crystal  space group  method  remark  ΔHf [eV per atom]  lab value
Co2FeVTa2  C2/m  rVV10  doubtful: it includes the strain energy of another functional's geometry  -0.26  -
AlGa2Sb3  C222  PBEsol+D3  doubtful: it includes the strain energy of another functional's geometry  -0.12  -
ordered Zn1.5Cd0.5GaPN4  P1  DFT-PBEsol  -  -0.45  -
KF2H  P63/mmc  TM  -  -2.24  KF2H (α, I4/mcm): formation enthalpy -221.72 kcal/mol (298 K)
Ag3CrSe4  P-43m  DFT (LDA)  doubtful  -0.02  -
AlSc4YN6  Pmmm  DFT (LDA)  -  -2.13  -
PtRh2Ru  I-4m2  rev-vdW-DF2  -  0.01  -
CsCdYF6  P312  optB88-vdW  -  -3.40  -
NiIrSr2  R3m  HSE06+D3(BJ)  -  -0.04  -
B19 PtV  Pmma  PET-OMAD-S (machine-learned potential)  -  -0.58  -
W2IrNi  Pmm2  DFT-PBEsol  -  -0.14  -
MgPt4AgSb  P4/mmm  DFT (r2SCAN)  -  -0.45  -
Sr2SCl2  P-3m1  r2SCAN+D3(BJ)  doubtful: it relaxed to a cell whose proportions differ from the given one's by over 8%  -2.74  -
CaZnGe  P4/nmm  SCAN+rVV10  -  -0.56  -
Pb2Ba2SbSe2Br  I4/mmm  optB88-vdW  -  -1.23  -
ScAlGe  I4/mmm  DFT-PBEsol  -  -0.64  -